First-principles data

Task: estimate the PBE0-D3(BJ) result for the gas-phase reaction GaEt3(OH2) → GaEt3 + H2O.
Answer: length of the Ga-O bond to the dissociating ligand before dissociation 2.265 angstrom, Σ(Wiberg-Mayer bond orders) to the leaving ligand 0.26, relaxed force constant (1/compliance constant) of the scissile bond 37 N/m, q_Bader(LG), reactant (LG = leaving group) 0.04 e and vertical bond dissociation energy, electronic energy only 54 kJ/mol